Computed values

At the HSE06 level, SrCu2Se2 (Fddd) shows a theoretical direct gap Eg^dir of 1.48 eV and a theoretical Eg^SOC of 1.47 eV.